Computed values

| compound | space group | system | theory | remark | result | expt. |
|---|---|---|---|---|---|---|
| Al$_7$P$_2$As$_2$Sb$_3$ | I$\bar{4}$m2 | - | GW (G0W0@HSE06) | - | calculated smallest direct gap 1.710 eV | - |
| wurtzite magnesium telluride | - | strained +1.5% in shear between [11$\bar{2}$0] and [0001] | PET-OMat-S (machine-learned potential) | - | mean lattice thermal conductivity at 300 K 11.26 W/(m K); lattice thermal conductivity across the c axis at 300 K 10.76 W/(m K); lattice thermal conductivity along the c axis at 300 K 12.25 W/(m K); mean lattice thermal conductivity at 300 K with a single isotope of each element 11.70 W/(m K) | - |
| m-hafnia | - | strained +3% in shear between [100] and [010] | r2SCAN | - | static dielectric constant 17.9 | unstrained HfO2 (monoclinic, P21/c): static permittivity = 17 |
| ZnCuMg | I4mm | - | rSCAN | doubtful: it includes the strain energy of another functional's geometry | formation energy -0.10 eV per atom | - |